DFT results

We ran r²SCAN+U on CuAl2O4 (space group I41/amd) and found that its highest magnetic moment on any atom is 0.75 μB, its volume magnetization μ0M is 0.00 T and its energy gain of the FM state over the most stable alternative spin configuration is -4 meV per magnetic atom.